Computed values

We ran r²SCAN on monoclinic ordered Hg0.5Zn0.5Se0.75Te0.25 (C2) and found that its E_f is -0.49 eV atom⁻¹.
We ran DFT-LDA on rhombohedral Cu1 P1 S1 Si1 (R3m) and found that its E_f is -0.42 eV atom⁻¹.
When triclinic ordered Zn0.5Hg0.5InF5 (P-1) is calculated with HSE, the E_f is -2.32 eV atom⁻¹.
We ran DFT-LDA on Cd2Zr3O8 (C2/m) and found that its E_f is -2.95 eV atom⁻¹.
We ran GGA-PBEsol on monoclinic Cs3 La1 Lu2 S6 (Cm) and found that its E_f is -1.86 eV atom⁻¹.
When monoclinic ordered PbZr0.5Ti0.5O3 (Cm) is calculated with HSE, the E_f is -2.45 eV atom⁻¹.
When tetragonal Ga1 In1 Pt5 (P4/mmm) is calculated with SCAN (remark: doubtful: it includes the strain energy of another functional's geometry), the E_f is -0.46 eV atom⁻¹.
When Mg3Sn3Zn2O8 (P4mm) is calculated with HSE, the E_f is -1.64 eV atom⁻¹.